Simulation summary

Si2ZrGeO8 in I-42m was studied in r2SCAN, where its electron effective mass equals 0.38 electron masses. C₆H₂Al₂Cl₂O₄ in P1̄, No. 2 was studied in LDA, where its electron effective mass equals 1.48 electron masses. Within AM05, Na2SiMoN4 in I-4 (+4.5% biaxial strain in the (001) plane) is found to have an electron effective mass of 1.06 electron masses. Within r2SCAN, CuC2N3 in Pnma (-1% biaxial strain in the (001) plane) (remark: doubtful) is found to have an electron effective mass of 0.68 electron masses. Rb2HfCl4Br2 in C2/m was studied in PBEsol (remark: doubtful), where its electron effective mass equals 1.42 electron masses. Within PBEsol, SiTe2 in P21/c (remark: doubtful: it relaxed to a cell whose proportions differ from the given one's by over 8%) is found to have an electron effective mass of 0.75 electron masses. C₂Br₃N in Cmc2₁, No. 36 (under 3 GPa pressure) was studied in r²SCAN+D3(BJ), where its electron effective mass equals 0.96 electron masses. Within HLE16, C₁₀H₂₄P₂O₄ in C2/m, No. 12 (remark: doubtful) is found to have an electron effective mass of 3.78 electron masses. Within rVV10, C₁₀H₆Ga₂F₄N₄ in C2/m, No. 12 (uniaxial strain ε = +1.5% along [001]) is found to have an electron effective mass of 2.29 electron masses. Ruddlesden-Popper Sr2TiO4 in I4/mmm (+1.5% biaxial strain in the (001) plane, other dimensions held) was studied in vdW-DF-cx (remark: doubtful: the differences between the cells may be largely numerical noise or rounding), where its electron effective mass equals 0.62 electron masses. Within HSE06+D3(BJ), In₆Te₂Se₃S in P3m1, No. 156 is found to have an electron effective mass of 0.12 electron masses. Within r²SCAN+D4, C₈H₁₀N₁₄O₄ in P1̄, No. 2 (biaxial ε_∥ = -2%, (001) plane) (remark: doubtful) is found to have an electron effective mass of 3.03 electron masses.